First-principles data

Crystal, Space group, System, Theory, Remark, Result
amorphous InGaZnO4 of low density (5.24 g/cm³), -, "O atom (neighbours Ga at 1.87 Å (which has 4 O), Zn at 1.89 Å (3 O), Zn at 2.06 Å (4 O), Zn at 2.12 Å (4 O); 3.26 Å from the defect) at an O vacancy (charge +2; the missing O was bonded to 2 Ga and 2 Zn; nearest metals Zn at 1.8 Å, Zn at 2.5 Å, Ga at 2.5 Å, Ga at 2.6 Å and Zn at 3.5 Å)", HSE06 ΔSCF on r²SCAN geometries, "not checked against measurements; a learned potential made the glass; includes a lasting rearrangement of the glass; without the cell's charged background, about 0.2 eV higher per unit of positive charge", core-electron binding energy shift ΔCEBE of O 1s from the O mean in the defect-free film 0.04 eV
hexagonal SnNbS2, P63/mmc, r2SCAN structure, r²SCAN + Boltzmann transport with a constant mean free path, not checked against measurements, "transverse Lorentz-force magnetoresistance Δρ/ρ (mean over three axes, B × MFP = 100 T nm) 1.5 %; transverse Lorentz-force magnetoresistance Δρ/ρ (mean over three axes, B × MFP = 1000 T nm) 24 %; ordinary (orbital) longitudinal magnetoresistance averaged over three axes at a field–mean-free-path product of 100 T nm 0.53 %; ordinary (orbital) longitudinal magnetoresistance averaged over three axes at a field–mean-free-path product of 1000 T nm 4.1 %"
beta-Si3N4, P63/m, "interstitial Ir, in its lowest form at each charge", HSE06, the supercell may bias an open shell's anisotropy; not checked against measurements, "lowest principal elastic dipole moment at charge 0 (positive sign: defect expands the lattice) 4.3 eV; intermediate eigenvalue of the elastic dipole tensor in charge state 0 (positive for lattice expansion) 6.5 eV; elastic dipole tensor, max. principal value (q = 0, > 0 for expansion) 10.6 eV"
"intermediate in the aqueous cleavage of the Zn-O bond of Zn(OH)(H2O)2-OIn(OH)2(H2O) (a cluster model of an oxide of In, Ga, Zn or Sn, such as IGZO or ITO) by H3PO4", -, "3 further explicit waters, etchant at 1 mol/L, a path on which the metal first binds the new group; at this point: with the bond whole and a new group other than water on the metal", B3LYP-D4/C-PCM, -, Zn–O(leaving group) distance 1.963 Å
"bare NiSi(010), in the setting Pnma, whose b is the shortest axis", -, "surface Si atom (bonded to 4 Ni and Si, and to C of the adsorbate; 0.2 Å above the adsorbate-free surface's top heavy atom; one of 2 alike) beside reacted GaEt3 (split into C2H5Ga (on Ni) and 2 × C2H5 (on Si)), coverage 0.89 per nm²", RPBE ΔSCF on r²SCAN+rVV10 geometries, "its lab check passed, but had no case like this; the thin slab distorts; the surface is metastable, as it has a lower form; other products may be lower", "binding energy of the Si 2p3/2 photoemission line (zero at the Fermi level, calibrated using one measured line) 99.28 eV; ΔEB(Si 2p3/2) relative to the substrate line -0.39 eV"
O vacancy near the a-SiO2/monolayer-MoS2 interface, -, "2.5 Å into the amorphous SiO2 from interface 1, total charge +1, reaction: Si-H-Si → Si-Si + H on a nearby anion", r²SCAN+rVV10 + transition-state theory with a kT/h prefactor, one path at one site in one model; may include a change elsewhere in the stack; not checked against measurements, "log10 kf (kf in s⁻¹, ZPE-corrected) at 125 °C -21.7; log10 kf (kf in s⁻¹, ZPE-corrected) at 400 °C -7.4"
rutile TiO2 with 2 Al for Ti and 1 O vacancy in 8 formula units, -, "lowest arrangement found, (100) film at 0% biaxial strain, space group Cm", DD-PBE0 on r²SCAN+rVV10 geometries, not checked against measurements, calculated band gap 3.8 eV
bare W(110), -, "reaction HfCp(NMe2)3 → C11H22HfN3* + H* (by C-H scission; HfCp(NMe2)3 = (cyclopentadienyl)tris(dimethylamido)hafnium) at a full inhibitor layer of octylphosphonic acid (bound by OctPO3H2 → PC8H18O3* + ½ H2; 5.4 per nm²), less one molecule per cell,, 1.48 nm² cell, gas at 10 Pa", transition-state theory on rev-vdW-DF2//r²SCAN+rVV10, "not checked against measurements; a surface atom is drawn up, over an unknown barrier; from a constrained structure, not a true saddle; the reference layer relaxed to a lower form; with estimated vibrations", decadic logarithm of the rate coefficient in s⁻¹ for reaction out of the adsorbed state at 250 °C -74.7
"aqueous Si(OH)3-OSiH3 + HF reaction (Si–O cleavage, SiO2 cluster model)", -, "3 further explicit waters, etchant at 1 mol/L, associative path", r²SCAN-D4/SMD//B3LYP-D4, this method missed its lab check, "Δ‡G at 25 °C (greatest increase from the reactants or any preceding local minimum) 49.1 kJ/mol; log10 k (Eyring, per bond, k in s⁻¹, 25 °C, 1 M etchant) 4.2"
cubic Co, Fm-3m, "pair of oxygen interstitials, 108-site supercell, 2.46 Å apart, sharing 2 host neighbours, each O beside 6 Co, parallel moments", r2SCAN, -, O magnetic moment 0.20 μB
a shorted capacitor of tetragonal (P4mm) BaTiO3 (001) between TiN(001) electrodes, -, "16 cation planes thick, ending in TiO2 below and BaO above, rock-salt TiN strained to fit the film, abrupt single-domain model", spin-polarized r²SCAN+rVV10 on geometries relaxed without spin, not checked against measurements; the electrode is strained by up to 6.1%, [E(P↑) − E(P↓)]/A 1.01 J/m²
CCCHO on Rh(211), -, -, rev-vdW-DF2, -, "net Bader charge of the adsorbate -0.71 e; adsorbate-induced work function change, one adsorbate per 1.07 nm² -0.21 eV; top harmonic vibrational frequency of the adsorbed species 2944 cm^-1"
"GaN (wurtzite), Yb content 16.7% of cation sites", -, "stress-free, one quasi-random Ga40Yb8N48 cell", HSE06, not checked against measurements, unit-cell parameter a 3.281 Å; c lattice parameter 5.240 Å
"bare Si(100), with buckled dimers (p(2×2)) versus amorphous Si2N2O with 1.7 NH2, 3.4 OH and 3.4 NH per nm²", -, "initial uptake of AsH3 with no inhibitor, precursor at 10 Pa", transition-state theory on optB88-vdW//r²SCAN+rVV10 (no better than guessing on published processes), "r2SCAN+rVV10 missed its lab check on sticking probabilities; first steps on ideal surfaces, not a film's selectivity; one patch of a glass that a learned potential made; the slab has a lower form; this approach missed its lab check on selectivity", log10 of the ratio of the uptake rate on bare Si to that on Si2N2O at 400 °C 14.8
wurtzite ZnO, -, boron atom occupying an oxygen lattice site, DD-RSH-CAM, this charge state isn't settled, "nearest-neighbour B–O distance, charge state +3 1.37 Å; boron displacement from the lattice site in the +3 charge state 2.59 Å"
gaseous Ru(dmae)2, -, name: bis(2-dimethylaminoethoxo)ruthenium, ωB97X-D3(BJ), a ground state's spin is unsure, Hirshfeld charge of the ruthenium atom 0.34 e; Hirshfeld charge on each 2-dimethylaminoethoxo ligand -0.17 e; spin population (Hirshfeld) of the ruthenium atom 1.71; Hirshfeld spin population on each 2-dimethylaminoethoxo ligand 0.15
gaseous POBr, -, name: bromooxophosphorus, ωB97X-D3(BJ), -, P–O distance 1.459 Å; P–Br distance 2.228 Å; Br–P–O interatomic angle 109 deg
gas-phase reaction InBr2 → InBr + Br, -, -, PBE0-D3(BJ), -, In-Br internuclear distance to the outgoing ligand in the undissociated reactant 2.501 Å; total WMBO to the leaving ligand 1.01; relaxed force constant of the breaking bond 146 N/m; Bader charge of the leaving ligand in the reactant -0.49 e; electronic dissociation energy with fragments kept at their geometries in the reactant 166 kJ/mol
gaseous Ni(C6H9O2)2 (C6H9O2 has SMILES CC(=O)C(C)=C(C)[O-]), -, "from the crystal with space group P-1, 1 formula unit per primitive cell", r²SCAN on an unrelaxed geometry taken from a crystal, -, energy of the S = 1 state relative to the S = 0 state 88 kJ/mol
h-BN, P63/mmc, iron atom occupying a boron lattice site, r²SCAN+rVV10, this charge state isn't settled, "nearest-neighbour Fe–N distance, charge state +2 1.73 Å; iron displacement from the lattice site in the +2 charge state 0.94 Å; nearest-neighbour Fe–N distance, charge state +1 1.75 Å; iron displacement from the lattice site in the +1 charge state 1.01 Å"
zinc-blende GeSi, F-43m, "magnesium interstitial, with the pure elements as reservoirs", r²SCAN with HSE06 band edges, a lower state may be missing; not checked against measurements, defect formation energy at mid-gap 2.11 eV; ground-state defect charge for EF − EV = Eg/2 2 e
tetragonal TiAl3, I4/mmm, "boron interstitial, another low site, B next to 4 Al and 2 Ti, 1.91 Å from the nearest ideal Ti site", r2SCAN, -, net Bader charge of boron -3.10 e; volume of the B atom's Bader basin 18.8 Å^3
amorphous In-Ga-Zn oxide (In:Ga:Zn = 2:1:1), -, "O atom (bonded to 3 In and 1 Zn; 2.67 Å from the defect) at interstitial H (charge -1; as H on metal; nearest metals Zn at 1.6 Å, In at 1.8 Å, In at 3.2 Å, In at 3.4 Å and Ga at 3.5 Å)", LAK on r²SCAN geometries, such values missed their lab check; a learned potential made the glass; usually not the lowest form at this charge; includes a lasting rearrangement of the glass, nuclear quadrupole coupling constant C_Q of ¹⁷O 4.82 MHz
alpha-quartz SiO2, -, "hydrogen–gallium complex (H_{i}–Ga_{Si}), charge +1, spin 1/2, about C1 symmetry, nucleus: Si with 4 O at 1.58 to 1.70 Å, 1.7 Å from the atom with the most spin", PBEsol on HSE06 geometries, "HSE06, which gave the structure, may spread the hole too far; the isotropic part lacks core polarization", Si-29 contact hyperfine constant 21.5 MHz; silicon-29 dipolar hyperfine coupling constant (A∥ − A_iso)/2 0.20 MHz
"amorphous silicon nitride with 20 at.% incorporated H (SiN:H, simulated as Si44N62H26)", -, "reaction Si-H + H2S → Si-SH + H2 of one molecule with one Si-H bond, at one 1.47 Å bond picked for a low transition state, with the attacked Si bonded to 1 H and 3 N, and the leaving H to 1 Si", rev-vdW-DF2 on r²SCAN+rVV10 geometries, the same calculation in r2SCAN+rVV10 missed its lab check on reaction energies; the glass is a bond-switching model, "E_products − E_reactants (free molecule and empty glass as reactants, byproduct removed to the gas phase) 0.06 eV"
"Cu/Ta(110), single adatom at a close-packed step", -, -, transition-state theory on r²SCAN+rVV10 with PBEsol's prefactor, this method missed its lab check on barriers; the program warned about an electronic state; the slab's magnetism may be an artefact, "downhill hop rate across the step edge, per path, 25 °C 2.4 s⁻¹; downhill hop rate across the step edge, per path, 100 °C 570 s⁻¹; downhill hop rate across the step edge, per path, 250 °C 290000 s⁻¹; downhill hop rate across the step edge, per path, 400 °C 9.4e+06 s⁻¹"
SiClOCH(CH3)2_ads → SiOCH(CH3)2_ads + Cl_ads on silicon-terminated TiSi2(111) with the C54 structure, -, -, RPBE//rev-vdW-DF2, -, transition-state energy relative to the adsorbed reactant 0.79 eV
a single Mo adatom on Ru(0001) with Ir in a quarter of its top layer, -, -, RPBE, not checked against measurements; the added element's arrangement is assumed, "surface migration energy by the hopping mechanism, easiest direction 0.614 eV"
the aqueous oxidation of the Ga-P bond of Ga(OH)2(H2O)-PH2 (a cluster model of GaP) by Cl2, -, "3 further explicit waters, etchant at 1 mol/L, multistep oxidation", ωB97M-V/SMD//B3LYP-D4, "this method missed its lab check; rough, as its top isn't a saddle; the metal has fewer neighbors than in many solids, so may react far more easily than its film; the metal may hold too few waters; ωB97M-V's barriers on metals are below measured ones", "electronic part (gas phase) of the Gibbs activation barrier at 25 °C -110.1 kJ/mol; ΔΔG‡_solv (continuum model, 25 °C) 57.0 kJ/mol; contribution of the zero-point energy change to the free energy of activation at 25 °C 5.6 kJ/mol; thermal correction to ΔH‡ at 25 °C (ZPE not included) -2.1 kJ/mol; −TΔ‡S (25 °C) 56.0 kJ/mol"
the gas-phase reaction Ti(OEt)4 + H2O → Ti(OH)(OEt)3 + EtOH, -, -, PBE0-D3(BJ), not checked against measurements; the saddle lies below the separated products; the barrier from the reactants' complex may be much higher, "one-step barrier height in enthalpy at 298 K with respect to the free reactants 7.4 kJ/mol; entropy change from separated reactants to the transition state of one step (298 K, 1 bar) -177 J/(mol K)"
H-passivated Ge(100)-2×1 with each dimer atom bonded to one H, -, "reaction Ge-H* + SiH4 → Ge-SiH3* + H2, 1.28 nm² cell", HSE06-D3(BJ)//r²SCAN+rVV10, not checked against measurements; other bonds change too, "reaction energy to the adsorbed products, relative to the separated reactants -0.44 eV; energy of the separated products relative to the separated reactants -0.39 eV; product desorption energy 0.05 eV"
diamond cubic Si, Fd-3m, "interstitial Co, net spin 2 μB at charge +1 and 1 μB at charge 0", HISS, the spin is unsure; one charge would lose its carrier to a band, configuration coordinate displacement ΔQ for the +1/0 transition 2.20 amu^½ Å; maximum ionic displacement between the +1 and 0 charge states 0.25 Å